First-principles data

Compound & Space group & Method & Result \\
\hline
trigonal BiCl$_{6}$NaZn & #163 & r2SCAN+rVV10 & Bi NQCC (absolute value) 50.5 MHz; highest ν$_{NQR}$(Bi) 8.42 MHz; electric field gradient (EFG) V$_{zz}$ at zinc nuclei -0.15 ×10²¹ V/m²; η of the EFG at Zn 0.00; Zn NQCC (absolute value) 0.442 MHz; highest ν$_{NQR}$(Zn) 0.132 MHz \\
monoclinic Cu$_{6}$GePd$_{2}$ & #12 & r2SCAN & Ge NQCC (absolute value) 50.3 MHz; highest ν$_{NQR}$(Ge) 8.19 MHz \\
Mg2InNbN4 & Pmn21 & r2SCAN & In NQCC (absolute value) 74.8 MHz; highest ν$_{NQR}$(In) 12.4 MHz; electric field gradient (EFG) V$_{zz}$ at niobium nuclei 3.71 ×10²¹ V/m²; η of the EFG at Nb 0.54; Nb NQCC (absolute value) 28.7 MHz; highest ν$_{NQR}$(Nb) 4.67 MHz \\
tetragonal Ge$_{2}$LaMgRu$_{2}$ & #99 & r2SCAN & Mg NQCC (absolute value) 1.51 MHz; highest ν$_{NQR}$(Mg) 0.453 MHz; electric field gradient (EFG) V$_{zz}$ at ruthenium nuclei 4.85 ×10²¹ V/m²; η of the EFG at Ru 0.29; Ru NQCC (absolute value) 53.9 MHz; highest ν$_{NQR}$(Ru) 15.9 MHz \\
triclinic C$_{6}$H$_{9}$ClCuN$_{2}$O$_{4}$ & #2 & r2SCAN+rVV10 & Cl NQCC (absolute value) 23.9 MHz; highest ν$_{NQR}$(Cl) 12.7 MHz \\
K7O2BrCl2 & I4/mmm & r2SCAN+rVV10 & Br NQCC (absolute value) 9.55 MHz; highest ν$_{NQR}$(Br) 4.78 MHz; electric field gradient (EFG) V$_{zz}$ at chlorine nuclei -0.98 ×10²¹ V/m²; η of the EFG at Cl 0.00; Cl NQCC (absolute value) 1.93 MHz; highest ν$_{NQR}$(Cl) 0.965 MHz \\
orthorhombic AsSbSr$_{2}$Zn & #36 & r2SCAN+rVV10 & Sb NQCC (absolute value) 299 MHz; highest ν$_{NQR}$(Sb) 83.4 MHz; electric field gradient (EFG) V$_{zz}$ at arsenic nuclei -13.1 ×10²¹ V/m²; η of the EFG at As 0.82; As NQCC (absolute value) 98.3 MHz; highest ν$_{NQR}$(As) 54.4 MHz \\
copper(I) bromide-IV & - & r2SCAN+rVV10 & Br NQCC (absolute value) 83.4 MHz; highest ν$_{NQR}$(Br) 41.7 MHz \\